CHCC(O)CHCCC adsorbed on Ir(211) by optB88-vdW//rev-vdW-DF2 (remark: the same calculation in rev-vdW-DF2 missed its lab check) -> E_form (ref. CH₄(g), H₂O(g), H₂(g)) 8.64 eV
one H substituting for O in amorphous In-Ga-Zn oxide (In:Ga:Zn = 3:1:1), mean over 4 sites with 3 In around the site, Fermi level at the conduction band minimum, against ½O2 and ½H2 by HSE06 (remark: a learned potential made the glass; not checked against measurements; some of its traps are shallow in r2SCAN, and may ionise in a larger cell) -> E^f (q = -1) 4.60 eV
CCC(C)O/Mo(321) adsorption system by r²SCAN+rVV10//rev-vdW-DF2 (remark: the same calculation in rev-vdW-DF2 missed its lab check) -> E_form (ref. CH₄(g), H₂O(g), H₂(g)) 4.12 eV
CH2CHCC adsorbed on Al/Rh-terminated RhAl(110) by RPBE//rev-vdW-DF2 (remark: the same calculation in rev-vdW-DF2 missed its lab check) -> energy of formation from CH₄(g) and H₂(g) 6.56 eV
CNCNC/Ni(111) adsorption system by rev-vdW-DF2 (remark: this method missed its lab check) -> E_form (ref. CH₄(g), NH₃(g), H₂(g)) 6.74 eV
SiI2OCH(CH2N(CH3)2)(CH3) adsorbed on Ni-terminated δ-Ni2Si(100) (axes b < a < c) by rev-vdW-DF2 (remark: this method missed its lab check) -> formation energy (against CH4(g), NH3(g), H2O(g), SiH4(g), HI(g) and H2(g)) -1.30 eV
interstitial O in amorphous In-Ga oxide (In:Ga = 3:1), at a site where it rests at charge 0 as a peroxide ion, with O bonded to Ga at 1.95 Å, In at 2.22 Å, and O bonded to Ga at 1.93 Å, In at 2.33 Å, Fermi level at the conduction band minimum, against ½O2 by DD-PBE0 (remark: a learned potential made the glass; not checked against measurements, and a related check on crystals missed; one site in one model) -> E^f (q = 0) 1.08 eV, E^f (q = -2) -0.50 eV
an O vacancy holding one H in amorphous InGaZnO4 of low density (5.24 g/cm³), mean over sites, Fermi level at the conduction band minimum, against ½O2 and ½H2 by DD-PBE0 (remark: a learned potential made the glass; not checked against measurements) -> E^f (q = +1) 3.85 eV
SiH2Cl adsorbed on Ni/Si-terminated NiSi(111) precovered with 1.9 acac per nm², 1.54 nm² cell, acac: acetylacetonate by RPBE//rev-vdW-DF2 (remark: the same calculation in rev-vdW-DF2 missed its lab check on clean surfaces) -> E_form (ref. SiH₄(g), HCl(g), H₂(g)) -0.75 eV
substitutional N on the O site in amorphous Ga-Zn-O (Ga:Zn = 1:1), at an O site originally bonded to Ga at 1.83 Å, Ga at 1.88 Å, Zn at 1.99 Å, Fermi level at the conduction band minimum, against ½N2 and ½O2 by r2SCAN (remark: a learned potential made the glass; not checked against measurements, and a related check on crystals missed; one site in one model) -> E^f (q = +1) 5.48 eV, E^f (q = -1) 3.42 eV
substitutional N on the O site in amorphous In-Ga-O (In:Ga = 1:1), at an O site originally bonded to Ga at 1.82 Å, Ga at 2.01 Å, In at 2.16 Å, In at 2.20 Å, Fermi level at the conduction band minimum, against ½N2 and ½O2 by r2SCAN (remark: a learned potential made the glass; not checked against measurements, and a related check on crystals missed; a single hole may be bound too weakly; one site in one model) -> E^f (q = 0) 4.72 eV
AlH(CH₃) adsorbed on the Al/Co termination of CoAl(110) by RPBE//rev-vdW-DF2 (remark: the same calculation in rev-vdW-DF2 missed its lab check) -> formation energy relative to Al(s) and CH₄(g) -1.12 eV
one added water molecule (whole or as two hydroxyls) in amorphous In-Zn oxide (In:Zn = 1:2), at a site beside a void where it rests at charge 0 as two hydroxyls, with O bonded to Zn at 1.96 Å, Zn at 1.99 Å, In at 2.21 Å, and O bonded to Zn at 1.95 Å, Zn at 2.11 Å, Fermi level at the conduction band minimum, against water vapour by DD-PBE0 (remark: a learned potential made the glass; not checked against measurements, and a related check on crystals missed; without dispersion; one site in one model) -> E^f (q = 0) -0.68 eV
BH₂ on Ru(0001) with 11.8 preadsorbed F atoms per nm², 1.02 nm² cell by r²SCAN+rVV10//rev-vdW-DF2 (remark: the same calculation in rev-vdW-DF2 missed its lab check on clean surfaces) -> energy of formation from BH₃(g) and H₂(g) -1.09 eV, weakening of adsorption relative to the clean surface (positive if weaker) 1.47 eV
Mo((CH3)3CN) adsorbed on Si-terminated tetragonal MoSi2(112) by rev-vdW-DF2 (remark: this method missed its lab check) -> formation energy ΔE_f with respect to solid molybdenum and gaseous CH₄, NH₃ and H₂ 2.14 eV
Ta(cyclo[CCHCHCHCH]) adsorbed on Si-terminated TaSi2(10-12) by RPBE//rev-vdW-DF2 (remark: the same calculation in rev-vdW-DF2 missed its lab check) -> formation energy referenced to solid Ta and gas-phase CH₄ and H₂ 5.34 eV